{"compound": "cesium niobate", "space_group": "R3m", "method": "DFT (LDA)", "remark": "doubtful: the cell is unstable against strain in DFT", "polycrystalline Young's modulus (Hill) [GPa]": 103.5, "Hill-averaged Poisson ratio": 0.343, "longitudinal acoustic velocity (polycrystalline average) [km/s]": 4.976, "polycrystalline shear wave velocity [km/s]": 2.436, "Debye characteristic temperature from elastic data [K]": 338.0}
{"compound": "Li₅Br₄F", "space_group": "R3̄m", "method": "DFT-PBEsol", "remark": "doubtful: the cell is unstable against strain in DFT", "polycrystalline Young's modulus (Hill) [GPa]": 28.64, "Hill-averaged Poisson ratio": 0.353, "longitudinal acoustic velocity (polycrystalline average) [km/s]": 3.641, "polycrystalline shear wave velocity [km/s]": 1.734, "Debye characteristic temperature from elastic data [K]": 223.2}
{"compound": "In2HfN3", "space_group": "P-3m1", "method": "DFT-PBEsol", "remark": "doubtful: two programs disagree under PBEsol", "polycrystalline Young's modulus (Hill) [GPa]": 193.1, "C11 [GPa]": 260.9, "C12 [GPa]": 62.22, "C13 [GPa]": 25.60, "C33 [GPa]": 241.2, "Hill-averaged Poisson ratio": 0.206}